bare NiAl(110) surface, F atom (bonded to Al of the surface; one of 2 alike) of reacted SF6 (split into F3S (on Ni) and 3 × F (on Al)), coverage 1.08 per nm² by RPBE ΔSCF on r2SCAN+rVV10 geometries (remark: its lab check passed, but had no case like this; other products may be lower) -> F 1s core-electron binding energy (CEBE) from E_F on a scale anchored to one measured line 683.46 eV
Si(100)-(2×1):F with F–Si–Si–F dimers, surface F atom (bonded to Si; level with the adsorbate-free surface's top heavy atom) beside reacted GaMe3 (split into C2H6Ga (on Si) and CH3 (on Si)), coverage 0.85 per nm² by r2SCAN ΔSCF on r2SCAN+rVV10 geometries (remark: its lab check passed, but had no case like this; other products may be lower) -> F 1s core-electron binding energy (CEBE) from the adsorbate-free substrate's vacuum level on a scale anchored to one measured line 692.91 eV
clean Ru(0001) surface, F atom (bonded to C; F-C 1.38 Å; one of 2 alike) of intact adsorbed hexafluorobutadiene, coverage 0.99 per nm² by PBEsol ΔSCF on r2SCAN+rVV10 geometries (remark: its lab check passed, but had no case like this) -> F 1s core-electron binding energy (CEBE) from E_F on a scale anchored to one measured line 685.07 eV
bare RuAl(110) surface, F atom (bonded to Ta; F-Ta 1.88 Å) of intact adsorbed TaF5, coverage 1.00 per nm² by RPBE ΔSCF on r2SCAN+rVV10 geometries (remark: its lab check passed, but had no case like this; a charge-transfer final state, so the main line may lie higher) -> F 1s core-electron binding energy (CEBE) from E_F on a scale anchored to one measured line 684.04 eV
OH-terminated amorphous SiO₂ (4.1 OH nm⁻²), F atom (in a molecule with no bond to the surface; bonded to C; one of 3 alike) of intact adsorbed CF3COOH, coverage 0.69 per nm² by r2SCAN ΔSCF on r2SCAN+rVV10 geometries (remark: its lab check passed, but had no case like this; one small patch, and a learned potential made the glass; the surface is metastable, as it has a lower form) -> F 1s core-electron binding energy (CEBE) from the adsorbate-free substrate's vacuum level on a scale anchored to one measured line 693.79 eV
OH-terminated amorphous InGaZnO₄ (6.9 OH nm⁻²), F atom (bonded to Si, and to In of the surface) of intact adsorbed SiF4, coverage 0.86 per nm² by PBEsol ΔSCF on r2SCAN+rVV10 geometries (remark: its lab check passed, but had no case like this; one small patch, and a learned potential made the glass; the surface is metastable, as it has a lower form; a bond of the surface opens) -> F 1s core-electron binding energy (CEBE) from the adsorbate-free substrate's vacuum level on a scale anchored to one measured line 690.25 eV
clean Cu(111) surface, F atom (bonded to Ge, and to Cu of the surface; F-Ge 1.82 Å, F-surface Cu 2.11 Å) of intact adsorbed GeF4, coverage 1.14 per nm² by PBEsol ΔSCF on r2SCAN+rVV10 geometries (remark: its lab check passed, but had no case like this; at best metastable, as a reacted form is lower) -> F 1s core-electron binding energy (CEBE) from E_F on a scale anchored to one measured line 683.85 eV
OH-terminated amorphous Al₂O₃ (7.2 OH nm⁻²), F atom (bonded to C) of intact adsorbed CH2F2, coverage 0.90 per nm² by r2SCAN ΔSCF on r2SCAN+rVV10 geometries (remark: its lab check passed, but had no case like this; one small patch, and a learned potential made the glass; the surface is metastable, as it has a lower form) -> F 1s core-electron binding energy (CEBE) from the adsorbate-free substrate's vacuum level on a scale anchored to one measured line 693.62 eV
amorphous Si3N4 with 4.3 NH2 and 4.3 NH per nm², F atom (bonded to Si of the surface; the higher in binding energy of 2 such) of reacted F2 (split into 2 × F (on Si)), coverage 0.86 per nm² by PBEsol ΔSCF on r2SCAN+rVV10 geometries (remark: its lab check passed, but had no case like this; one small patch, and a learned potential made the glass; the surface is metastable, as it has a lower form; other products may be lower) -> F 1s core-electron binding energy (CEBE) from the adsorbate-free substrate's vacuum level on a scale anchored to one measured line 689.97 eV
bare Mo(110), F atom (bonded to 3 Mo of the surface) of reacted HF (split into F (on Mo) and H (on Mo)), coverage 0.89 per nm² by r2SCAN ΔSCF on r2SCAN+rVV10 geometries (remark: its lab check passed, but had no case like this; other products may be lower) -> F 1s core-electron binding energy (CEBE) from E_F on a scale anchored to one measured line 684.64 eV
F-covered AlN(0001) (3 F per 4 topmost Al), surface F atom (bonded to Al, and to Hf of the adsorbate; 0.2 Å below the adsorbate-free surface's top heavy atom; one of 2 alike) beside intact adsorbed HfCl4, coverage 1.00 per nm² by r2SCAN ΔSCF on r2SCAN+rVV10 geometries (remark: its lab check passed, but had no case like this; the slab has an unscreened polarization field; the slab's own field lowers the top's lines by roughly 0.55 eV against the substrate's; a bond of the surface opens) -> F 1s core-electron binding energy (CEBE) from the adsorbate-free substrate's vacuum level on a scale anchored to one measured line 692.48 eV
pristine (1̄11) facet of m-HfO₂, F atom (in C5HF6O2; bonded to C, and to Hf of the surface) of reacted hexafluoroacetylacetone (enol) (split into C5HF6O2 (on Hf) and H (on O)), coverage 0.76 per nm² by r2SCAN ΔSCF on r2SCAN+rVV10 geometries (remark: its lab check passed, but had no case like this; other products may be lower) -> F 1s core-electron binding energy (CEBE) from the adsorbate-free substrate's vacuum level on a scale anchored to one measured line 693.75 eV
p(2×2)-O/Ir(111) (0.25 ML, fcc hollow), F atom (bonded to B; one of 2 alike) of intact adsorbed BF3, coverage 0.98 per nm² by r2SCAN ΔSCF on r2SCAN+rVV10 geometries (remark: its lab check passed, but had no case like this; a bond of the surface opens) -> F 1s core-electron binding energy (CEBE) from E_F on a scale anchored to one measured line 684.60 eV
clean c-TaN(100) with a distorted structure, F atom (bonded to Ta of the surface; F-surface Ta 1.88 Å) of reacted hexafluorobutadiene (split into C4F2 (on N and Ta) and 4 × F (on Ta)), coverage 0.65 per nm² by PBEsol ΔSCF on r2SCAN+rVV10 geometries (remark: its lab check passed, but had no case like this; the thin slab distorts; the surface is metastable, as it has a lower form; the slab is probably too thin, so it may be 0.4 eV off; other products may be lower) -> F 1s core-electron binding energy (CEBE) from E_F on a scale anchored to one measured line 684.61 eV
fully oxygen-covered TiN(111), with the O adatoms extending the N sublattice and a third of them carrying H, F atom (bonded to Hf; accepting an H bond from O; one of 3 alike) of intact adsorbed HfF4, coverage 1.08 per nm² by r2SCAN ΔSCF on r2SCAN+rVV10 geometries (remark: its lab check passed, but had no case like this; an idealized termination) -> F 1s core-electron binding energy (CEBE) from E_F on a scale anchored to one measured line 686.09 eV
ZrO₂(1̄11) (monoclinic, hydroxylated, bridging OH at 4.5 nm⁻²), F atom (in ClF; bonded to Cl) of reacted ClF3 (split into ClF (on O) and 2 × F (on Zr)), coverage 0.75 per nm² by HSE06 ΔSCF on r2SCAN+rVV10 geometries (remark: its lab check passed, but had no case like this; other products may be lower) -> F 1s core-electron binding energy (CEBE) from the adsorbate-free substrate's vacuum level on a scale anchored to one measured line 687.94 eV
bare (001) surface of C54-TiSi₂, F atom (bonded to Mo, and to 2 Ti of the surface) of intact adsorbed MoF6, coverage 0.64 per nm² by RPBE ΔSCF on r2SCAN+rVV10 geometries (remark: its lab check passed, but had no case like this; the thin slab distorts; the surface is metastable, as it has a lower form; partly dissociated, with a bond stretched by over 18%; at best metastable, as a reacted form is lower; a bond of the surface opens) -> F 1s core-electron binding energy (CEBE) from E_F on a scale anchored to one measured line 685.17 eV